With r2SCAN on HSE06 geometries, we obtain for a silicon–silicon defect pair (Si_C–Si_C) in 4H-SiC (4H polytype, charge +1, spin 1/2, on the hexagonal site of C and the hexagonal site of C, about Cs symmetry, nucleus: Si with 2 C at 1.81 Å and 2 Si at 2.17 Å, 2.17 Å from the atom with the most spin) a net spin on the atom (in its Voronoi cell) of 0.135 electrons.

Calculations on a silicon–tin defect pair (Si_Hf–Sn_Hf) in m-HfO₂ (charge -1, spin 1/2, about C1 symmetry, nucleus: Hf with 7 O at 2.05 to 2.26 Å, 4.02 Å from the atom with the most spin) with HSE (remark: this charge is never the stable one) yield a net spin on the atom (in its Voronoi cell) of 0.007 electrons, a net p spin on the atom (in its PAW sphere) of 0.001 electrons and a net d spin on the atom (in its PAW sphere) of 0.006 electrons.